Crystal & Case & Theory & Remark & Result \\
\hline
silver at the coincidence-lattice interface of ruthenium (0001) with the titanium-terminated (111) face of TiN & 1 solute per 1.01 nm², 16:13 surface unit cell match, twist angle 13.9°, TiN strain 0.3% and 0.3% & RPBE & not checked against measurements; an idealized interface, with no sites tried inside the TiN & segregation energy at the preferred site with respect to the substitutional position in bulk Ru (negative = exothermic) -0.72 eV \\
Ar at the Σ7 (21-30)[0001] symmetric tilt grain boundary in hcp Ru & substituting for Ru 0.6 Å from the boundary plane, one solute atom per 0.61 nm² & r2SCAN & this method missed its lab check & E_seg relative to a substitutional site in bulk Ru (negative if bound) -1.98 eV \\
Nb at the coincidence interface of Ru(0001) with Ta-terminated WC-type TaN(0001) & one solute atom per 1.01 nm², matched at 16:13 surface cells, rotated by 13.9°, TaN strained by 2.2% and 2.2% & PBEsol & not checked against measurements; an idealized interface, with no sites tried inside the TaN & segregation energy at the preferred site with respect to the substitutional position in bulk Ru (negative = exothermic) -0.21 eV \\